Q: What does DFT-PBEsol give for As on the Sb site in Au$_{5}$Sb (R32) (substituted fraction x = 1/4)?
A: The lattice parameter a is 5.139 Å, the unit cell dimension c is 14.07 Å, the average nearest-neighbor distance at the 12-coordinate dopant site is 2.908 Å and the relative change in volume per atom is -1.354 %.

Q: What does PET-MAD-S 1.6 (machine-learned potential) give for Hf2TiWSi8 (C222)?
A: The cell volume per atom is 14.8 Å3/atom.

Task: estimate the DFT-PBEsol result for Sc$_{3}$GaO$_{6}$ (R3).
Answer: heat of formation -3.19 eV atom⁻¹

Q: What does r2SCAN+rVV10 give for a two-dimensional structure of ordered HfTe$_{0.5}$Se$_{1.5}$ (P$\bar{3}$m1) (1-layer)?
A: The ionization potential is 5.31 eV.

Task: estimate the PBE0@PBE result for a Na$_{2}$TaNbO$_{6}$(11$\bar{2}$0) slab (R$\bar{3}$) (film thickness 11.1 Å).
Answer: theoretical band gap E$_{g}$ 5.37 eV

Q: What does PBEsol+D3 give for a two-dimensional structure of ordered Sn$_{1.5}$Ge$_{1.5}$H (Br-terminated in place of the outermost H)?
A: The work function φ is 5.50 eV.

Q: What does DFT (LDA) give for a neutral O vacancy defect in WO$_{3}$ (Pm$\bar{3}$m) (supercell size: 32 atoms, chemical potential limit: W-rich) (remark: doubtful: it includes the strain energy of another functional's geometry)?
A: The E$_{form}$ is 0.55 eV.

Task: estimate the DFT-PBEsol result for an AlN(110) slab (F$\bar{4}$3m) (film thickness 7.7 Å).
Answer: surface energy 2.43 J/m2

Task: estimate the DFT (LDA) result for a two-dimensional structure of Si$_{3}$H (Br-terminated in place of the outermost H).
Answer: E$_{vac}$ − E$_{CBM}$ 4.76 eV

Task: estimate the SCAN result for KNaZn$_{2}$F$_{6}$ (Fm$\bar{3}$m).
Answer: theoretical band gap E$_{g}$ 4.17 eV

Task: estimate the DFT-PBEsol result for a neutral N vacancy (site 5 of 8) in Hf2ZrSn3N8 (P1) (28-atom cell) (remark: doubtful).
Answer: total spin magnetic moment of the cell 0.186 Bohr magnetons and largest local spin magnetic moment μ$_{spin}$ 0.018 Bohr magnetons

Q: What does DFT-r2SCAN give for an ordered In$_{0.5}$Ga$_{0.5}$Sb(010) slab (Cm) (film thickness 11.4 Å)?
A: The work function φ is 4.47 eV.

Q: What does DFT-PBE give for a neutral S-on-Se antisite in In4S5Se (C2) (40-atom cell, from the pure elements) (remark: doubtful: it includes the strain energy of another functional's geometry)?
A: The E$_{form}$ is -0.23 eV.

Q: What does DFT-r2SCAN give for As on the O site in alpha-NaFeO$_{2}$ (substituted fraction x = 1/14) (remark: not the ground state)?
A: The DOS near E$_{F}$ (about ±0.4 eV) is 0.190 states/eV per atom, the spin polarization around the Fermi energy is -93.47 %, the total spin magnetic moment of the cell is 30 Bohr magnetons and the largest local spin magnetic moment μ$_{spin}$ is 3.885 Bohr magnetons.

Task: estimate the DFT-PBE result for TiCoNiAl (P4mm) (remark: without LO-TO splitting).
Answer: maximum zone-center phonon frequency (no LO-TO splitting) 368 cm^-1

Task: estimate the DFT-r2SCAN result for TiO$_{2}$ (Fd$\bar{3}$m).
Answer: lattice parameter a 8.360 Å

Task: estimate the DFT-PBEsol result for B substituting for C in C (I41/amd) (under -1% of biaxial strain in the (001) plane, 1.85% B).
Answer: lattice parameter a 2.490 Å, unit cell dimension c 3.569 Å, average nearest-neighbor distance at the 4-coordinate dopant site 1.570 Å and relative change in volume per atom 0.275 %

Task: estimate the DFT-r2SCAN result for Al4SbAs3 (P-43m).
Answer: heat of formation -0.51 eV atom⁻¹

Task: estimate the PBE+D3(BJ) result for a sheet of InGaS2 (P-3m1) (1 layer).
Answer: heat of formation -0.59 eV atom⁻¹

Task: estimate the PBE+D3 result for a substitutional P dopant in gray Se (substituted fraction x = 1/27).
Answer: theoretical largest energy gap near the Fermi level 0.422 eV and theoretical energy separation between the highest filled and lowest empty states 0.000 eV
When undoped Se (P3121) is measured, the band gap is 1.86 eV.

Q: What does DFT-PBE give for a D019 NbCo$_{3}$(0001) slab (film thickness 4.1 Å)?
A: The surface energy is 2.56 J/m2.

Task: estimate the r2SCAN+D3(BJ) result for a neutral Si-on-Ge antisite in Mg8SiGe3 (Pm-3m) (24-atom cell, from the pure elements).
Answer: E$_{form}$ 0.46 eV

Q: What does SCAN give for MgCo2S4 (Fd-3m)?
A: The effective mass of electrons is 0.78 m_0.

Task: estimate the DFT-PBE result for YSc2InN4 (P2/m).
Answer: theoretical largest energy gap near the Fermi level 0.769 eV and theoretical energy separation between the highest filled and lowest empty states 0.769 eV